Crystal	System	Method	Remark	QTAIM (Bader) charge of the reacting O atom at the transition state [e]	QTAIM (Bader) charge of the reacting H atom at the transition state [e]	QTAIM (Bader) charge of the reacting V atom at the transition state [e]	QTAIM (Bader) charge of the reacting N atom at the transition state [e]
amorphous SiO$_{2}$ surface with an OH density of 4.1 nm⁻²	reaction O-H* + O-V(NMe2)3* → (O)2V(NMe2)2* + HNMe2 (later ligand exchange; following O-H* + V(NMe2)4 → O-V(NMe2)3* + HNMe2; the grafted V is bonded to one O of the surface), cell cross-section 1.45 nm² parallel to the surface	r²SCAN+rVV10	one patch of a glass that a learned potential made	-1.53	0.58	1.94	-1.19